Computed values

* cubic BAs, H_i, charge -1, C3v symmetry: HSE06 at r²SCAN's lattice bond length H-B (at the defect, 64-site cell, one k-point) 1.204 Å